Computed values

formula; case; functional; remark; energy change on adsorption of the intact molecule (negative if bound) [eV]
bare W(110); "WOCl4 adsorbed on a full inhibitor layer of aniline (bound by aniline → C6H6N* + ½ H2; 2.7 per nm²), less one molecule per cell,, 1.48 nm² cell"; rev-vdW-DF2//r2SCAN+rVV10; not checked against measurements; -4.47
NH2-terminated α-cristobalite SiO2(101) (4.9 NH2/nm²); bis(cyclopentadienyl)ruthenium adsorbed, 1.63 nm² cell; optB88-vdW//r2SCAN+rVV10; "not checked against measurements; the slab has a lower form; the surface is metastable, as it has a lower form"; -0.92
bare Cu(111) slab; "tricarbonyl(1,3-cyclohexadiene)ruthenium adsorbed on a full inhibitor layer of aniline (bound by aniline → C6H6N* + ½ H2; 5.4 per nm²), 1.48 nm² cell"; optB88-vdW//r2SCAN+rVV10; not checked against measurements; -0.58
bare Ru(0001) slab; "triisobutylaluminium adsorbed on a full inhibitor layer of (dimethylamino)trimethylsilane (bound by SiMe3(NMe2) → SiC5H14N* + ½ H2; 1.9 per nm²), 1.57 nm² cell"; r2SCAN+rVV10; "not checked against measurements; the inhibitors move aside, over an unknown barrier"; -1.13
TiN(111) with θ(O) = 1 at the next N sites and θ(H) = 1/3 on top of the O; "tricarbonyl(trimethylenemethane)ruthenium adsorbed on a full inhibitor layer of 3-hexyne (bound by hexyne + H* → C6H11*; 3.1 per nm²), less one molecule per cell,, 1.62 nm² cell"; r2SCAN+rVV10; not checked against measurements; -0.53
(-111) facet of monoclinic HfO2 bearing 2.3 terminal and 6.9 bridging chlorine atoms per square nanometer; RuO4 adsorbed, 1.31 nm² cell; r2SCAN+rVV10; "not checked against measurements; includes the strain of a crowded layer"; -0.37
amorphous Al2O3 with a surface F density of 7.2 nm⁻²; "HfCl4 adsorbed on a full inhibitor layer of aniline (bound by aniline → aniline*; 0.9 per nm²), 1.11 nm² cell"; r2SCAN+rVV10; "not checked against measurements; one patch of a glass that a learned potential made; the slab has a lower form"; -1.44
bare Mo(110) slab; "AlCl3 adsorbed on a full inhibitor layer of aniline (bound by aniline → C6H6N* + ½ H2; 2.6 per nm²), 1.54 nm² cell"; rev-vdW-DF2//r2SCAN+rVV10; not checked against measurements; -1.62